Computed values

At the hybrid DFT (HSE06) level, the N$_{\mathrm{O}}$-C$_{\mathrm{Si}}$ associate in quartz (silica) [P3$_{2}$21, trigonal] (charge 0, spin 1/2, about C1 symmetry, nucleus: O with 1 C at 1.39 Å and 1 Si at 1.64 Å, 2.26 Å from the atom with the most spin) shows an integrated p spin density inside the atomic PAW sphere of 0.044 electrons.

At the hybrid DFT (HSE06) level, the V$_{\mathrm{Al}}$-Si$_{\mathrm{Al}}$ associate in α-alumina [R$\bar{3}$c, rhombohedral] (charge -1, spin 1/2, about C1 symmetry, nucleus: O with 3 Al at 1.87 to 1.99 Å, with the most spin) shows an integrated p spin density inside the atomic PAW sphere of 0.656 electrons.